a Si dangling bond backed by three C near the nitrided SiO₂/4H-SiC interface on the polar faces (0.7 Å into the 4H-SiC from interface 1, the Si face, (0001), of 4H-SiC against nitrided SiO2, total charge 0, reaction: Si-H + HCl → Si-Cl + H2) was studied in r2SCAN+rVV10 (remark: one path at one site in one model; not checked against measurements), where its reactant-state energy measured from the neutral passivated site and a gas-phase HCl molecule at infinite separation equals 1.05 eV, its energy at the top of the reaction barrier, taking the isolated uncharged passivated site plus HCl in vacuum as zero equals 2.13 eV and its reaction energy for infinitely separated reactants and products equals -0.74 eV.